Computed values

1. HfZrO4 (space group Pc), Fe on Hf's site, net spin 6 μB at charge 0 and 5 μB at charge -1: HSE06 + one-dimensional multiphonon theory (remark: the same atoms are lower as another defect; the spin is unsure; the host also self-traps holes; from an extrapolated curve; near or past the s-wave limit, so it only shows fast capture; such values missed their lab check badly, and real capture can be far faster) direct multiphonon hole capture cross-section at 300 K, charge state -1 2.5e-13 cm², direct multiphonon hole capture cross-section at 150 K, charge state -1 5.3e-13 cm², direct multiphonon hole capture cross-section at 450 K, charge state -1 1.6e-13 cm², hole trapping coefficient at 300 K via direct multiphonon emission, trap charge state -1 prior to capture 1.9e-06 cm³/s, E_a(σ_p) near 300 K, q = -1 before capture -0.03 eV